| crystal | symmetry | case | theory | remark | result |
|---|---|---|---|---|---|
| gas-phase dissociative ionization e⁻ + Se(NH2)(OiPr) → Se(OiPr)⁺ + NH2 + 2 e⁻ | - | - | CCSD(T)//ωB97X-D3(BJ) | not checked against measurements | thermochemical threshold Eth(0 K) 10.99 eV |
| β-Si3N4 | P63/m | (B_Si–H_i) defect complex, spin magnetic moments of 0 and 1 μB in charge states 0 and -1, respectively, metastable in charge state -1 | DD-r2SCAN | it has rearranged away from the named sites; one charge is never the lowest (negative U); such values missed their lab check | relaxation energy in charge state 0, from the equilibrium geometry of charge state -1 1.63 eV; relaxation energy in charge state -1, from the equilibrium geometry of charge state 0 1.23 eV |
| a-HfO2 slab with 6.7 surface OH per nm² | - | reaction O-H* + HfCp(NMe2)3 → O-Hf(C5H5)(NMe2)2* + HNMe2 (HfCp(NMe2)3 = (cyclopentadienyl)tris(dimethylamido)hafnium) at a full inhibitor layer of ethanethiol (bound by EtSH + OH* → C2H5S* + H2O; 3.3 per nm²), at a gas pressure of 10 Pa, in a 1.19 nm² simulation cell | transition-state theory on HSE06-D3(BJ)//r2SCAN+rVV10 | not checked against measurements; a surface atom is drawn up, over an unknown barrier; an unconfirmed saddle; one patch of a glass that a learned potential made; with estimated vibrations | Arrhenius activation energy for reaction from the adsorbed state (250 °C) 0.71 eV; log10 of the forward rate constant from the adsorbed state (s⁻¹) at 250 °C 4.0; log10 of the backward rate constant (s⁻¹) at 250 °C 7.6; log10 of the reaction probability at 250 °C -6.5 |
| gas-phase ligand exchange between ZnCl2 and BH3 to form ZnHCl and BH2Cl | - | - | PBE0-D3(BJ)//ωB97X-D3(BJ) | not checked against measurements | ΔrH(298 K) 8.0 kJ/mol |